DFT results

With optB86b-vdW, we obtain for Y$_{2}$Pd$_{6}$Si [R$\bar{3}$m, rhombohedral] (remark: doubtful: it includes the strain energy of another functional's geometry) an E$_{f}$ of -0.9 eV per atom.